Computed values

Mn₂AlC₂ (manganese aluminum carbide) in Cmmm | LDA | calculated band-gap energy: 0.00 eV